{"formula": "amorphous In-Ga mixed oxide with a molar In-to-Ga ratio of 1:5", "case": "O atom (bonded to 1 In and 2 Ga; 3.73 Å from the defect) at interstitial H (charge +1; as a hydroxyl; nearest metals Ga at 2.4 Å, Ga at 2.6 Å, Ga at 2.9 Å, Ga at 2.9 Å and In at 3.1 Å)", "xc": "DFT (r2SCAN)", "remark": "such values missed their lab check; a learned potential made the glass; includes a lasting rearrangement of the glass", "C_Q (e²qQ/h) of ¹⁷O [MHz]": -4.29, "quadrupole asymmetry parameter η": 0.59}